Simulation summary

ZnCd5W2N8 (P1) by LDA (remark: doubtful: it includes the strain energy of another functional's geometry) -> energy of mixing ΔE_mix (reference states: Zn3WN4 and Cd3WN4, both in space group Pmn21) 5.316 meV per atom